First-principles data

rev-vdW-DF2 run on InScAsCl [R3m], at 4 GPa finished: lowest optical phonon frequency at Γ (imaginary shown as negative) = 39.05 cm^-1
PBE run on AlBN2 [Cm, no. 8] (remark: doubtful) finished: hole effective mass m_h* harmonically averaged over directions = 0.956 m0
PBE run on PdPt3SiGe3 [Pm, no. 6] (remark: doubtful: it includes the strain energy of another functional's geometry) finished: formation energy = -0.49 eV/atom
PBEsol run on zinc manganese oxide (ZnMn3O7) [R-3, no. 148] finished: average volume per atom = 10.6 Å³ per atom